Computed values

beta-gallium oxide (C2/m), S_O–Zn_Ga complex, q = +3, 6-coordinate Ga and 4-coordinate O sites, point group C1 (approximately Cs) by HSE06 at r²SCAN's lattice → ⟨d(S–O)⟩ over 2 O neighbors of the defect S 1.564 Å